Simulation summary

amorphous SiO2 with 4.1 OH per nm², MoO2Cl2 adsorbed on a full inhibitor layer of (3-aminopropyl)triethoxysilane (bound by APTES + H* → SiC7H18NO2* + C2H6O; 1.4 per nm²), 1.45 nm² cell, gas at 10 Pa
functional: transition-state theory on optB88-vdW//r²SCAN+rVV10
remark: not checked against measurements; one patch of a glass that a learned potential made; the slab has a lower form; with estimated vibrations
base-10 logarithm of the equilibrium fractional coverage of the intact adsorbate at 400 °C, without reactions: -7.2

amorphous Si3N4 with 4.3 NH2 and 4.3 NH per nm², MoOF4 adsorbed, 1.16 nm² cell, gas at 10 Pa
functional: transition-state theory on HSE06-D3(BJ)//r²SCAN+rVV10
remark: not checked against measurements; an electron probably moves on adsorption; one patch of a glass that a learned potential made; the slab has a lower form
base-10 logarithm of the equilibrium fractional coverage of the intact adsorbate at 250 °C, without reactions: 0.0